Calculated properties

formula, space group, system, functional, result
Li2BaSnS4, I-42m, interstitial H, "the study of a defect (r²SCAN, against HSE06's band edges)", "defect's formation energy in mid-gap, under the growth that favours it 1.68 eV"
Ag2GeS3, "Cmc21, No. 36", B_Ge, "the study of a defect (r²SCAN, against HSE06's band edges)", "defect's formation energy in mid-gap, under the growth that favours it 0.50 eV; defect's formation energy in mid-gap on its cheapest site, under the growth that favours it 0.50 eV"
V2Te2O9, Fdd2, Pb on Te's site, "the study of a defect (r²SCAN, against HSE06's band edges)", "defect's formation energy in mid-gap, under the growth that favours it 2.46 eV"
Ag2InBSe4, "I-4, No. 82", H_i, "the study of a defect (r²SCAN, against HSE06's band edges)", "defect's formation energy in mid-gap, under the growth that favours it 1.49 eV"
M'-YTaO4, -, Sn_Ta, "the study of a defect (r²SCAN, against HSE06's band edges, with one trapped carrier's self-interaction removed)", "defect's formation energy in mid-gap, under the growth that favours it 0.25 eV"
orthorhombic perovskite PbZrO3, "Pbam, No. 55", Sb_Zr, "the study of a defect (r²SCAN, against HSE06's band edges)", "defect's formation energy in mid-gap, under the growth that favours it -0.17 eV"
Be2GeSiN4, I-4, Li on Be's site, "the study of a defect (r²SCAN, against HSE06's band edges, with one trapped carrier's self-interaction removed)", "defect's formation energy in mid-gap, under the growth that favours it 1.35 eV"
K2SrTh2Mo6O24, "P-1, No. 2", As_Th, "the study of a defect (r²SCAN, against HSE06's band edges)", "defect's formation energy in mid-gap, under the growth that favours it 1.32 eV"